Computed values

Formula	Symmetry	Functional	Remark	Result	expt.
calcite-type AlBO3	R-3c	HSE06 hybrid DFT	-	calculated lowest direct bandgap 8.06 eV	-
trigonal AlGeO₃	P3̄1m, no. 162	HSE06 hybrid DFT	-	calculated lowest direct bandgap 5.04 eV; crystal density 4.21 g/cm^3; formation energy with respect to competing phases 6 meV per atom	-
YGeSbTe4	Pnma	HSE06 hybrid DFT	-	calculated lowest direct bandgap 0.80 eV	-
orthorhombic Pt₃Cs₂Se₄	Fmmm, no. 69	HSE06 hybrid DFT	-	calculated lowest direct bandgap 2.31 eV	-
GaO(OH)	Pmn21	HSE06 hybrid DFT	-	calculated lowest direct bandgap 3.65 eV	GaO(OH) (α, orthorhombic, Pnma): optical gap 5.27 eV (direct allowed, sol-gel film on quartz annealed at 300 C, UV-VIS absorption)
ZnSiSb2	I-42d	HSE06+D3	-	calculated lowest direct bandgap 1.40 eV; crystal density 5.32 g/cm^3	-
stannite Cu2ZnSiTe4	I-42m	HSE06 hybrid DFT	-	calculated lowest direct bandgap 1.17 eV; crystal density 5.64 g/cm^3; formation energy with respect to competing phases -7 meV per atom	band gap 1.47 eV (stannite, 300 K, direct), density 5.77 g/cm³ (stannite, 300 K, X-ray)
alpha-BiBO	C2, no. 5	HSE06 hybrid DFT	-	calculated lowest direct bandgap 5.80 eV; crystal density 4.72 g/cm^3; formation energy with respect to competing phases -3 meV per atom	density 4.896 g/cm³
tetragonal Al₂La₂RaO₇	I4/mmm, no. 139	HSE06 hybrid DFT	-	calculated lowest direct bandgap 4.51 eV; calculated energy gap including spin-orbit interaction 3.85 eV; crystal density 7.34 g/cm^3; formation energy with respect to competing phases 88 meV per atom	-
BiCdO3	R3	HSE06 hybrid DFT	-	calculated lowest direct bandgap 2.37 eV	-
monoclinic NbIrRbO₆	Cm, no. 8	HSE06 hybrid DFT	-	calculated lowest direct bandgap 1.47 eV	-
trigonal CrYTeO₆	P3̄1c, no. 163	r2SCAN+U	-	calculated lowest direct bandgap 3.35 eV; calculated energy gap including spin-orbit interaction 3.24 eV	-
monoclinic K₂Hf₃O₈	P2₁/m, no. 11	r2SCAN0	-	calculated lowest direct bandgap 6.03 eV; crystal density 6.46 g/cm^3; formation energy with respect to competing phases 57 meV per atom	-
rhombohedral Al₄GaP₅	R3m, no. 160	HSE06 hybrid DFT	-	calculated lowest direct bandgap 2.89 eV; calculated energy gap including spin-orbit interaction 2.55 eV	-
PtSnSe4	P-3m1	HSE06+D3	-	calculated lowest direct bandgap 1.34 eV; crystal density 7.95 g/cm^3; formation energy with respect to competing phases 28 meV per atom	-
chalcopyrite copper gallium disulfide	-	HSEsol	-	calculated lowest direct bandgap 2.20 eV; crystal density 4.47 g/cm^3; formation energy with respect to competing phases -115 meV per atom	band gap 2.43 eV, density 4.35 g/cm³ (chalcopyrite)
monoclinic B₄O₃N₂	C2/c, no. 15	HSE06 hybrid DFT	-	calculated lowest direct bandgap 6.24 eV	-
monoclinic V₂PbBaO₇	P2₁/c, no. 14	HSE06 hybrid DFT	-	calculated lowest direct bandgap 4.32 eV	-
tetragonal TiPt₂O₆	P4₂/mnm, no. 136	HSE06 hybrid DFT	-	calculated lowest direct bandgap 2.36 eV; crystal density 9.30 g/cm^3; formation energy with respect to competing phases 5 meV per atom	-
chalcopyrite CuBSe₂	-	HSE06 hybrid DFT	-	calculated lowest direct bandgap 2.39 eV	-
monoclinic Fe₂Tb₄O₉	P2₁/c, no. 14	HSE06 hybrid DFT	4f levels left out	calculated lowest direct bandgap 4.12 eV	-
HgCdAsP3	C2	HSE06 hybrid DFT	-	calculated lowest direct bandgap 0.95 eV	-
PtSe	P42/mmc	HSE06 hybrid DFT	-	calculated lowest direct bandgap 1.26 eV	-
Sr4Hf3O10	I4/mmm	HSE06 hybrid DFT	-	calculated lowest direct bandgap 5.52 eV; calculated energy gap including spin-orbit interaction 5.28 eV	-
monoclinic Zn₂Ge₂As₃P	C2, no. 5	HSE06 hybrid DFT	-	calculated lowest direct bandgap 1.30 eV; calculated energy gap including spin-orbit interaction 1.24 eV; crystal density 5.00 g/cm^3; formation energy with respect to competing phases 3 meV per atom	-
SiB2O5	Pbam	HSE06 hybrid DFT	-	calculated lowest direct bandgap 8.38 eV	-
orthorhombic BiInCs₃As	Ima2, no. 46	HSE06 hybrid DFT	-	calculated lowest direct bandgap 0.94 eV; calculated energy gap including spin-orbit interaction 0.63 eV	-
rhombohedral AlSc₃Te₆	R3, no. 146	r2SCAN meta-GGA	-	calculated lowest direct bandgap 0.99 eV	-
BaSO4	Pnma	HSE06 hybrid DFT	-	calculated lowest direct bandgap 8.31 eV	-
hexagonal Y₃LaPbGe₃O₁₃	P6₃, no. 173	HSE06 hybrid DFT	-	calculated lowest direct bandgap 5.52 eV; calculated energy gap including spin-orbit interaction 5.05 eV	-
rhombohedral Nb₃ScO₆	R32, no. 155	HSE06 hybrid DFT	-	calculated lowest direct bandgap 2.11 eV; calculated energy gap including spin-orbit interaction 1.71 eV	-
half-Heusler InLiSi	-	r2SCAN+rVV10	-	calculated lowest direct bandgap 1.04 eV	-